Calculated properties

With RPBE, we obtain for a Ru monomer on Ti(0001) (remark: the same calculation in r2SCAN+rVV10 missed its lab check on metal adatoms) an energy change on adsorbing an isolated atom on the surface (negative if bound) of -6.370 eV.
Calculations on the gas-phase reaction TiEt(NMe2)3 → Ti(NMe2)3 + Et with PBE0-D3(BJ) yield an initial-state Ti-C bond length for the ligand that is lost of 2.112 Å, a total Mayer-Wiberg bond order to the leaving ligand of 0.77, a relaxed force constant of the bond that breaks of 172 N/m, a QTAIM charge of the leaving ligand in the reactant of -0.53 e and an unrelaxed electronic dissociation energy of 306 kJ/mol.
Calculations on the gas-phase ion-pair formation e⁻ + Mo(NtBu)2Br2 → Mo(NtBu)2Br⁺ + Br⁻ + e⁻ with B2GP-PLYP-D3(BJ)//ωB97X-D3(BJ) (remark: not checked against measurements) yield a thermodynamic energy threshold E$_{thr}$ at 0 K of 7.58 eV.
With r²SCAN + Boltzmann transport with a constant mean free path, we obtain for hexagonal MgCo$_{6}$Ge$_{6}$ [P6/mmm, hexagonal] (relaxed using the r2SCAN functional) (remark: this method missed its lab check; the bands' parts of the mean Hall coefficient nearly cancel, so unequal scattering could change even its sign; so anisotropic that a polycrystal's value can lie far from the mean) an ordinary low-field Hall coefficient R$_{H}$ for B ∥ a at 295 K (negative for electrons) of 3.17 ×10⁻¹⁰ m³/C, an ordinary weak-field Hall coefficient at 295 K with the field along the c axis (negative for electron-like carriers) of -8.03 ×10⁻¹⁰ m³/C and an orientationally averaged weak-field ordinary Hall coefficient at 295 K of -0.563 ×10⁻¹⁰ m³/C.
Calculations on the gas-phase dissociation SnMe3 → SnMe2 + CH3 with B2GP-PLYP-D3(BJ)//ωB97X-D3(BJ) (remark: not checked against measurements) yield a BDE at 0 K of 1.58 eV.
Calculations on gaseous TaF5(NCMe) (name: (acetonitrile)pentafluorotantalum) with ωB97M-V//ωB97X-D3(BJ) yield a positive-ion energy change on relaxing from the neutral's geometry (ion undergoes rearrangement) of -1.59 eV.
Calculations on a free-standing 0.8 nm diameter [111] nanowire of Rh [Fm-3m] (24 atoms per repeat, 300 K, current along the wire) with RPBE on rescaled r²SCAN geometries (remark: not checked against measurements) yield a ballistic conductance at E − E$_{F}$ = -0.2 eV of 4.62 G₀, a ballistic conductance at E − E$_{F}$ = -0.1 eV of 4.38 G₀, a ballistic conductance at E − E$_{F}$ = +0.1 eV of 5.05 G₀ and a ballistic conductance at E − E$_{F}$ = +0.2 eV of 5.32 G₀.
Calculations on Si on Ga's site next to a vacancy of O in InGaZnO4 [P2/m] (with its cations ordered, on the O site with 2 Ga + 2 Zn neighbours at a mean 1.99 Å, net spin 1 μB at charge +2 and 0 μB at charge +1, in a metastable form at charge +2) with HISS (remark: one charge is never the lowest (negative U); the pair isn't bound at some charges; such values missed their lab check) yield an emission FWHM at 0 K for hole capture in charge state +1 of 0.48 eV.
With r²SCAN+rVV10, we obtain for the reaction O-H* + Si2Cl6 → O-Si(SiCl3)Cl2* + HCl (first ligand exchange; SiCl3 = trichlorosilyl) on hydroxylated monoclinic HfO$_{2}$(001) with 7.6×10¹⁴ cm⁻² bridging OH groups (1.06 nm² supercell) (remark: not checked against measurements; other bonds change too) an E$_{rxn}$ (separated products vs. separated reactants) of -1.67 eV, a ΔE$_{rxn}$ from the separated reactants to the adsorbed products, prior to desorption of -1.82 eV and a product desorption energy of 0.15 eV.
With PBEsol ΔSCF on r²SCAN+rVV10 geometries, we obtain for an O atom (in CO; bonded to C) of reacted CO (inserted into a surface Si-Si bond) on Si(100)-(2×1), with one H on each dimer atom (coverage 0.85 per nm²) (remark: other products may be lower; less sure, as electrons probably drifted into a level that the hole pulls down) an O 1s core-electron binding energy (CEBE) from the adsorbate-free substrate's vacuum level on a scale anchored to one measured line of 535.59 eV.
Calculations on gaseous Mg(CF3) (name: (trifluoromethyl)magnesium) with ωB97M-V//ωB97X-D3(BJ) (remark: not checked against measurements) yield an IP_ad of 7.46 eV.
Calculations on the gas-phase dissociation HfCpCl → HfCp + Cl with CCSD(T)//ωB97X-D3(BJ) (remark: not checked against measurements; a ground state's spin is unsure; spin-contaminated) yield a BDE at 0 K of 5.32 eV.
With HSE06 (partly with r²SCAN force constants) + T-matrix and Boltzmann transport, we obtain for a substitutional Co impurity at the Ga site (Co$_\text{Ga}$) in beta-Ga$_{2}$O$_{3}$ [C2/m, monoclinic] (Ga(oct) site, charge state 0, directional average) (remark: the same calculation in r2SCAN missed its lab check) a κ$_{L}$ at room temperature with 1 × 10¹⁷ defects/cm³ of 16.2 W m-1 K-1, a lattice thermal conductivity κ$_{L}$ (300 K, 1e18 defects/cm³) of 16.2 W m-1 K-1, a k$_{L}$ (300 K, defect conc. 1e19 cm⁻³) of 16.2 W m-1 K-1, a k$_{ph}$ (300 K, defect conc. 1e20 cm⁻³) of 15.7 W m-1 K-1 and a phonon heat conductivity for 1 × 10²¹ defects per cubic centimeter at room temperature of 12.8 W m-1 K-1.
Calculations on the gas-phase reaction SiCl3OC(CH3)(CHC(CH3)(O)) → CH3C(O)CHCCH2 + SiCl3OH with transition-state theory on r²SCAN-D4//PBE0-D3(BJ) with Lindemann falloff (remark: the same calculation in ωB97M-V missed its lab check on main-group rates) yield a log10 of the rate constant in s⁻¹ at 300 °C in 100 Pa of N$_{2}$ of -12.1.
With r2SCAN, we obtain for zincblende Al$_{0.67}$Sc$_{0.33}$N with 8.33% Gd cation substitution (fully relaxed Al$_{28}$Sc$_{16}$Gd$_{4}$N$_{48}$ supercell, one special quasi-random structure) (remark: not checked against measurements) a ΔE vs. wurtzite (B4) of 126.3 meV per formula unit.
Calculations on an isolated neutral Se–Sn atom pair (lowest electronic state found, relative to the separated-atom limit) with scalar-relativistic ωB97M-V (remark: not checked against measurements) yield a pair potential V(r) at r = 0.7 Å of 835.4 eV, a pair potential V(r) at r = 0.8 Å of 510.8 eV, a pair potential V(r) at r = 0.9 Å of 311.4 eV, a pair potential V(r) at r = 1 Å of 192.6 eV, a pair potential V(r) at r = 1.1 Å of 121.9 eV and a pair potential V(r) at r = 1.2 Å of 78.41 eV.